First-principles data

compound; symmetry; case; theory; remark; result
4H-SiC; -; Ge-Mg pair (Ge_Si–Mg_Si), on the hexagonal site of Si and the quasi-cubic site of Si, net spin 1 μB at charge -1 and 0 μB at charge -2; HISS + one-dimensional multiphonon theory with HSE06 coupling; "the pair isn't bound at some charges; from an extrapolated curve; other routes probably dominate; such values missed their lab check badly, and real capture can be far faster"; hole capture cross-section σ_p at 300 K via direct multiphonon emission, defect charge q = -2 before capture 9.2e-17 cm²
diamond cubic Si; Fd-3m; Ge on Si's site next to N on Si's site, net spin 1 μB at charge 0 and 0 μB at charge -1; HSE06 + one-dimensional multiphonon theory; "from an extrapolated curve; other routes probably dominate; such values missed their lab check badly, and real capture can be far faster"; "hole capture cross-section σ_p at 300 K via direct multiphonon emission, defect charge q = -1 before capture 3.1e-17 cm²; hole capture cross-section σ_p at 150 K via direct multiphonon emission, defect charge q = -1 before capture 5.6e-19 cm²; hole capture cross-section σ_p at 450 K via direct multiphonon emission, defect charge q = -1 before capture 2e-16 cm²; direct multiphonon hole capture coefficient at 300 K for the defect in charge state -1 4.8e-10 cm³/s; activation energy of the hole capture cross section near 300 K for charge state -1 0.14 eV"
alpha-GaN; -; Ca-Mn pair (Ca_Ga–Mn_Ga), net spin 3 μB at charge 0 and 4 μB at charge -1; HISS + one-dimensional multiphonon theory with HSE06 coupling; such values missed their lab check badly, and real capture can be far faster; direct MPE electron capture cross section at 300 K (initial charge 0) 4.9e-24 cm²
monoclinic HfO2; P21/c; vacancy of Hf next to interstitial H, net spin 1 μB at charge 0 and 0 μB at charge -1; HSE06 + one-dimensional multiphonon theory; "the host also self-traps holes; from an extrapolated curve; near or past the s-wave limit, so it only shows fast capture; such values missed their lab check badly, and real capture can be far faster"; "hole capture cross-section σ_p at 300 K via direct multiphonon emission, defect charge q = -1 before capture 3.5e-13 cm²; hole capture cross-section σ_p at 150 K via direct multiphonon emission, defect charge q = -1 before capture 5.9e-13 cm²; hole capture cross-section σ_p at 450 K via direct multiphonon emission, defect charge q = -1 before capture 2.5e-13 cm²; direct multiphonon hole capture coefficient at 300 K for the defect in charge state -1 2.3e-06 cm³/s; activation energy of the hole capture cross section near 300 K for charge state -1 -0.02 eV"
α-Al2O3; R-3c; C on O's site next to interstitial H, net spin 0 μB at charge +3 and 1 μB at charge +2, in a metastable form at charge +2; HSE06 + one-dimensional multiphonon theory; "it has rearranged away from the named sites; one charge is never the lowest (negative U); the carrier changes its orbital on the way; one vibration describes it poorly; from an extrapolated curve; such values missed their lab check badly, and real capture can be far faster"; "direct MPE electron capture cross section at 300 K (initial charge +3) 5.1e-14 cm²; direct MPE electron capture cross section at 150 K (initial charge +3) 9.6e-14 cm²; direct MPE electron capture cross section at 450 K (initial charge +3) 3.9e-14 cm²; direct multiphonon electron capture coefficient at 300 K for the defect in charge state +3 9.6e-07 cm³/s; activation energy of the electron capture cross-section near 300 K, charge state +3 -0.02 eV"